When monoclinic Lu$_{4}$Pt$_{4}$AlGa (space group C2/m, no. 12) is calculated with MACE-MPA-0 (machine-learned potential), the volume is 20.0 A^3/atom.